crystal, space group, system, method, cubic forces at classical thermal displacements percent of harmonic, four phonon percent of heat carrying phonons scattering, tunnelling percent of conductivity
Ti4Fe2Ba2O13, "C2/m, No. 12", at 300 K, r2SCAN+U, 14, 6, 17
trirutile CoSb2O6, -, at 300 K, r2SCAN+U, 13, 4, 1
MnCO3, "P2/c, No. 13", at 600 K, r2SCAN+U, 18, 33, 28
NbGdSr2O6, "P2_1/c, No. 14", at 300 K, r2SCAN, 15, 13, 20
olivine-type ZnNa2Cl4, -, at 300 K, r2SCAN, 29, 16, 26
GdLa7O12, "I2_12_12_1, No. 24", at 600 K, r2SCAN, 21, 6, 24
Cr2AgYO8, "I-4m2, No. 119", at 300 K, r2SCAN, 15, 23, 18
InS, Pnnm, at 600 K, r2SCAN, 26, 12, 4
Ti2ThO6, "C2/c, No. 15", at 300 K, r2SCAN, 14, 6, 14
Al2Sr3O6, "I4/mmm, No. 139", at 600 K, r2SCAN, 19, 8, 15
AlAgSiSe4, "I-4, No. 82", at 600 K, r2SCAN+rVV10, 25, 23, 13
ZnNi2O4, I41/a, at 300 K, r2SCAN+U, 15, 3, 2